Simulation summary

Calculations on Sn on Ga's site next to a vacancy of Ga in wurtzite GaN in P63mc (charge -1, spin 1/2, about C1 symmetry, nucleus: Ga with 4 N at 1.92 to 1.96 Å, 1.92 Å from the atom with the most spin, the lower in isotropic coupling's size of 2 such) with HSE06 (remark: the isotropic part lacks core polarization) yield a principal value of A(⁶⁹Ga) closest to zero of -101 MHz, a middle principal value of A(⁶⁹Ga) by magnitude of -104 MHz and a largest-magnitude principal value of the ⁶⁹Ga hyperfine tensor of -104 MHz.

Calculations on a gallium–phosphorus divacancy in GaP (charge +1, spin 1/2, about Cs symmetry, nucleus: Ga with 4 P at 2.35 to 2.38 Å, 2.35 Å from the atom with the most spin) with HSE06 (remark: the isotropic part lacks core polarization) yield a principal value of A(⁶⁹Ga) closest to zero of -49.4 MHz, a middle principal value of A(⁶⁹Ga) by magnitude of -52.5 MHz and a largest-magnitude principal value of the ⁶⁹Ga hyperfine tensor of -56.0 MHz.

Calculations on O-site N neighboring a Ga monovacancy in beta-Ga$_2$O$_3$ in #12 (charge +3, spin 1/2, on the Ga site with 4 O at a mean 1.84 Å and the O site with 3 Ga at a mean 1.91 Å, about Cs symmetry, nucleus: Ga with 5 O at 1.89 to 2.05 Å, 3.52 Å from the atom with the most spin, mean of 2 alike) with HSE06 (remark: the isotropic part lacks core polarization) yield a principal value of A(⁶⁹Ga) closest to zero of 5.98 MHz, a middle principal value of A(⁶⁹Ga) by magnitude of 6.43 MHz and a largest-magnitude principal value of the ⁶⁹Ga hyperfine tensor of 10.4 MHz.

With HSE06, we obtain for Ga-site Hg in GaInO$_4$Zn in #10 (Ga and Zn ordered in rows, charge 0, spin 1/2, about Cs symmetry, nucleus: Ga with 5 O at 1.90 to 2.02 Å, 1.93 Å from the atom with the most spin) (remark: the isotropic part lacks core polarization) a principal value of A(⁶⁹Ga) closest to zero of -42.4 MHz, a middle principal value of A(⁶⁹Ga) by magnitude of -42.9 MHz and a largest-magnitude principal value of the ⁶⁹Ga hyperfine tensor of -43.9 MHz.

Calculations on a vacancy of As in zinc-blende GaAs in F-43m (charge +2, spin 1/2, about C3v symmetry, nucleus: Ga with 3 As at 2.41 to 2.42 Å, with the most spin, mean of 3 alike) with HSE06 (remark: this charge is never the stable one; the isotropic part lacks core polarization) yield a principal value of A(⁶⁹Ga) closest to zero of 71.7 MHz, a middle principal value of A(⁶⁹Ga) by magnitude of 72.0 MHz and a largest-magnitude principal value of the ⁶⁹Ga hyperfine tensor of 167 MHz.

Calculations on Al on a lattice site neighboring Ga on a lattice site in Si (charge -1, spin 1/2, about C3v symmetry, nucleus: Ga with 3 Si at 2.37 Å and 1 Al at 2.60 Å, part of the defect and with the most spin) with HSE06 (remark: the isotropic part lacks core polarization) yield a principal value of A(⁶⁹Ga) closest to zero of -73.5 MHz, a middle principal value of A(⁶⁹Ga) by magnitude of -73.5 MHz and a largest-magnitude principal value of the ⁶⁹Ga hyperfine tensor of 190 MHz.